## antiperovskite Sr3SnO
r2SCAN+rVV10 results
net spin moment: 0.0 μ_B/atom

## Pb2ThSe4 (space group I-42d)
r2SCAN+rVV10 results
net spin moment: 0.0 μ_B/atom

## Ta2NSe2 (space group P-3m1)
optB86b-vdW results
net spin moment: 0.0 μ_B/atom

## bismuth monoselenide (BiSe) (space group I4/mmm)
r2SCAN+rVV10 results
net spin moment: 0.0 μ_B/atom

## YIrP (space group I41md)
DFT-r2SCAN results
net spin moment: 0.0 μ_B/atom

## K2W3O9(TeO3) (space group P21/c)
DFT-r2SCAN results
net spin moment: 0.0 μ_B/atom

## NaTlB2S6 (space group P1)
r2SCAN+rVV10 results
net spin moment: 0.0 μ_B/atom

## Sr2La2P3H (space group R-3m)
DFT-HSE06 results
net spin moment: 0.0 μ_B/atom